Calculated properties

Formula & Space group & Theory & Cell volume per atom [Å3/atom] \\
\hline
BiTeCl & Amm2, No. 38 & r2SCAN+D4 & 38.6 \\